First-principles data

Formula & Case & Theory & Remark & Initial-state Bader charge of Ni (no core hole) [e] & Q_Bader of Ni (final state, incl. core-hole charge) [e] \\
\hline
bare NiAl(110) surface & surface Ni atom (bonded to 6 Al and 4 Ni, and to Cl of the adsorbate; 0.1 Å below the adsorbate-free surface's top heavy atom) beside reacted SiH3Cl (split into SiH3 (on Ni) and Cl (on Al and Ni)), surface concentration Γ = 1.08 nm⁻² & r2SCAN on r2SCAN+rVV10 geometries & other products may be lower & -1.34 & -0.59 \\
pristine (010) facet of Pnma NiSi (smallest lattice constant b) & surface Ni atom (bonded to 4 Si, and to O of the adsorbate; 0.1 Å above the adsorbate-free surface's top heavy atom) beside intact adsorbed HCOOH, surface concentration Γ = 0.89 nm⁻² & r2SCAN on r2SCAN+rVV10 geometries & the thin slab distorts; the surface is metastable, as it has a lower form & -0.34 & 0.03 \\